DFT results

the aqueous species Au(S₂O₃)(H₂O)⁻ (linear, singlet, ligand bound by 1 S; ligand, in any protonation state: thiosulfate) was studied in B3LYP-D4/C-PCM with no outer waters, where its Au–ligand bond length (S donor) equals 2.272 Å and its d(Au–OH2) equals 2.154 Å.